Computed values

Crystal  Space group  Method  Thin-film extinction coefficient (k) at λ = 365 nm  Film n at 365 nm
AuGe2  Pbca  r2SCAN, with independent particles  3.84  1.92
V3MoN4  P-6m2  r2SCAN, with independent particles  3.15  3.53
FePt12O16  Fm-3  r2SCAN+U, with independent particles  1.56  2.37
Dy2Ge6O2Se7  P-3m1  r2SCAN with the gap of HSE06, with independent particles  3.31  2.75